Simulation summary

| Crystal | System | Theory | Remark | BE (positive if bound) vs. 2 separate interstitial F 5.1 Å into a-InGaZnO4, EF set at the a-InGaZnO4 VBM [eV] | Binding energy of 2 F atoms relative to separate interstitials 5.1 Å into amorphous InGaZnO4 (positive if bound), Fermi level in the middle of the amorphous InGaZnO4 band gap [eV] |
|---|---|---|---|---|---|
| O vacancy decorated with 2 F atoms near the amorphous SiO2/amorphous InGaZnO4 interface | a-InGaZnO4 side of interface 2, d = 1.2 Å | DFT-HSE06 | one site in one model; includes a wider rearrangement of the stack; a lower structure may be missing; not checked against measurements | 3.25 | 3.25 |